[LDA] Y6NiGe2 (P-62m), -1% biaxial strain in the (10-10) plane: electronic density of states near the Fermi level (within about 0.2 eV) = 1.390 states/eV per atom
[N12] rhombohedral In2Ga2SeTe3 (R3m, No. 160), -2.4% biaxial strain in the (0001) plane (remark: doubtful): electronic density of states near the Fermi level (within about 0.2 eV) = 0.346 states/eV per atom
[HSE06] Pt2Mo-type VNi2, +3% shear strain between [010] and [100]: electronic density of states near the Fermi level (within about 0.2 eV) = 0.600 states/eV per atom, average Fermi velocity = 5.032 10⁵ m/s, E(ε) − E(0) = 3.958 meV per atom, τ_shear = 3.818 GPa
[LDA] rhombohedral KAgCl3 (R-3c, No. 167), +1.6% biaxial strain in the (0001) plane, other dimensions held: electronic density of states near the Fermi level (within about 0.2 eV) = 0.296 states/eV per atom, E(ε) − E(0) = 4.270 meV per atom, average in-plane normal stress (+ tensile, − compressive) = 1.741 GPa
[r2SCAN] tetragonal PbHgS2 (P4/mmm, No. 123): electronic density of states near the Fermi level (within about 0.2 eV) = 0.205 states/eV per atom, average Fermi velocity = 7.226 10⁵ m/s
[PBEsol+SOC] tetragonal ScMnPt2 (P4/mmm, No. 123): electronic density of states near the Fermi level (within about 0.2 eV) = 0.431 states/eV per atom, largest atomic spin magnetic moment = 3.538 μ_B, largest absolute orbital contribution to an atom's magnetic moment = 0.038 μ_B
[PBEsol] PtRhCo8 (P4/m), +1% biaxial strain in the (001) plane: electronic density of states near the Fermi level (within about 0.2 eV) = 1.199 states/eV per atom, spin polarization near the Fermi level = -63.43 %, largest atomic spin magnetic moment = 1.699 μ_B, average in-plane normal stress (+ tensile, − compressive) = 2.532 GPa
[PBEsol] trigonal Cr4Mn2CAs (P-3m1, No. 164): electronic density of states near the Fermi level (within about 0.2 eV) = 1.053 states/eV per atom, VRH shear modulus G = 51.08 GPa, Young's modulus (Voigt–Reuss–Hill average) = 141.9 GPa, elastic stiffness c11 = 278.8 GPa, elastic stiffness c12 = 160.3 GPa, elastic stiffness c13 = 163.3 GPa
[HSE06] trigonal BaPdPO6 (P312, No. 149) (remark: doubtful: the average over energy may be far from the value at the Fermi level itself, and can even change the other way): electronic density of states near the Fermi level (within about 0.2 eV) = 0.441 states/eV per atom
[rev-vdW-DF2] rhombohedral Pd2NiSn4 (R-3m, No. 166): electronic density of states near the Fermi level (within about 0.2 eV) = 0.386 states/eV per atom
[HSE06] Ba2Pt3CuSn4 (P-4m2), at 1 GPa: electronic density of states near the Fermi level (within about 0.2 eV) = 0.412 states/eV per atom
[optB88-vdW] Hf3Cu (Pm-3m) (remark: doubtful): electronic density of states near the Fermi level (within about 0.2 eV) = 1.303 states/eV per atom, average Fermi velocity = 2.580 10⁵ m/s
[r2SCAN] PdIn5 (P4/mmm), +1.5% uniaxial strain along [110]: electronic density of states near the Fermi level (within about 0.2 eV) = 0.361 states/eV per atom, E(ε) − E(0) = 0.856 meV per atom, axial stress under uniaxial loading (tensile positive) = 0.668 GPa
[WC] monoclinic Ru2CuAl6 (C2/m, No. 12): electronic density of states near the Fermi level (within about 0.2 eV) = 0.208 states/eV per atom
[PBEsol+SOC] tetragonal Ta5WCr4 (P4/mmm, No. 123): electronic density of states near the Fermi level (within about 0.2 eV) = 0.976 states/eV per atom
[PBEsol] tetragonal FePt6Zn (P4/mmm, No. 123): electronic density of states near the Fermi level (within about 0.2 eV) = 0.775 states/eV per atom, spin polarization near the Fermi level = -1.31 %, largest atomic spin magnetic moment = 3.147 μ_B, orbital moment m_orb of the most strongly magnetic element = 0.033 μ_B
[r2SCAN] cubic MgTiCu4 (F-43m, No. 216): electronic density of states near the Fermi level (within about 0.2 eV) = 0.522 states/eV per atom
[MVS] trigonal Ti2CoPt2Si4 (P-3m1, No. 164): electronic density of states near the Fermi level (within about 0.2 eV) = 0.579 states/eV per atom
[r2SCAN+rVV10] hexagonal Nb3Ni2 (P63/mmc, No. 194), +1.12% shear strain between [11-20] and [0001]: electronic density of states near the Fermi level (within about 0.2 eV) = 1.097 states/eV per atom, E(ε) − E(0) = 0.488 meV per atom, τ_shear = 0.842 GPa
[vdW-DF-cx] hexagonal HfN (P63/mmc, No. 194), started as NiAs type: electronic density of states near the Fermi level (within about 0.2 eV) = 0.352 states/eV per atom, average Fermi velocity = 5.050 10⁵ m/s
[PBEsol] MnCo7 (Fm-3m): electronic density of states near the Fermi level (within about 0.2 eV) = 1.456 states/eV per atom, spin polarization near the Fermi level = -18.52 %, largest atomic spin magnetic moment = 1.876 μ_B
[vdW-DF-cx] TaW2Ge (Ama2): electronic density of states near the Fermi level (within about 0.2 eV) = 0.422 states/eV per atom
[r2SCAN] hexagonal Ni3AgInBi (P-6m2, No. 187): electronic density of states near the Fermi level (within about 0.2 eV) = 0.541 states/eV per atom
[PBEsol+SOC] tetragonal CeCu2Si2 (I4/mmm, No. 139): electronic density of states near the Fermi level (within about 0.2 eV) = 1.601 states/eV per atom